First-principles data

Task: estimate the r²SCAN result for body-centered cubic metallic lead ([001] axis strained uniaxially by +0.5%).
Answer: DOS within ~0.2 eV of EF 0.569 states/eV per atom, Fermi velocity averaged over the Fermi surface 13.61 10⁵ m/s, E(ε) − E(0) -0.109 meV atom⁻¹ and uniaxial stress σ (positive in tension) -0.195 GPa

Q: What does SevenNet-0 (machine-learned potential) give for Ag2SiSe3 (Cmc21) (remark: without LO-TO splitting)?
A: The highest phonon wavenumber at q = 0 (without LO–TO splitting) is 445 cm⁻¹.

Task: estimate the GW (G0W0@PBEsol) result for gamma-molybdenum monocarbide.
Answer: DOS within ~0.2 eV of EF 0.189 states/eV per atom and Fermi velocity averaged over the Fermi surface 5.396 10⁵ m/s

Q: What does PBEsol+SOC give for iron monoaluminide (FeAl) (R-3m) (remark: not the ground state)?
A: The net spin moment is 1.0 μ_B/atom.

Task: estimate the PBEsol result for Sc3Cu2Hg (P4/mmm) (remark: without LO-TO splitting).
Answer: highest phonon wavenumber at q = 0 (without LO–TO splitting) 236 cm⁻¹

Q: What does PBEsol give for CsLaS2 (P63/mmc) (remark: doubtful)?
A: The c lattice constant is 15.83 Å.

Q: What does r²SCAN+D3(BJ) give for C3H3BrN2O3 (P21/m) (under biaxial strain of -1% in the (001) plane) (remark: doubtful)?
A: The orientationally averaged effective hole mass (harmonic average) is 2.728 m0.

Task: estimate the MACE-MPA-0 (machine-learned potential) result for Mo5Cr (C2/m) ([010] axis strained uniaxially by -1%).
Answer: volume 15 Å3/atom

Task: estimate the r²SCAN-L result for elemental nitrogen (N) (P-1) (under 1 GPa).
Answer: orientationally averaged effective hole mass (harmonic average) 4.664 m0

Q: What does LDA give for bcc molybdenum (under biaxial strain of -2.25% in the (111) plane, other dimensions fixed)?
A: The DOS within ~0.2 eV of EF is 0.616 states/eV per atom and the Fermi velocity averaged over the Fermi surface is 8.188 10⁵ m/s.

Q: What does AM05 give for Fe2S3N (C2/m) (C2/m atomic arrangement with 50% mixed pairs)?
A: The DOS within ~0.4 eV of EF is 0.442 states/eV per atom.

Task: estimate the r²SCAN result for RbTe (Pbam) ([100] axis strained uniaxially by +1.6%).
Answer: orientationally averaged effective hole mass (harmonic average) 0.657 m0, E(ε) − E(0) 0.527 meV atom⁻¹ and uniaxial stress σ (positive in tension) 0.260 GPa

Q: What does r²SCAN give for sodium aurate (NaAuO2) (Cmcm) (+3% axial strain along [010] at fixed cross-section) (remark: doubtful)?
A: The orientationally averaged effective hole mass (harmonic average) is 2.110 m0.

Q: What does r²SCAN+rVV10 give for LuHI2 (P63/mmc) ([11-20] axis strained uniaxially by +1.6%)?
A: The calculated band-gap energy is 3.2 eV.

Q: What does SCAN+rVV10 give for MgFe3O4 (Pm-3m) (↑↑ spin arrangement)?
A: The net spin moment is 1.5 μ_B/atom.

Task: estimate the HSE06+D3(BJ) result for C5H5BrClN (Pca21) (under 1.5 GPa).
Answer: effective mass of electrons 2.61 m0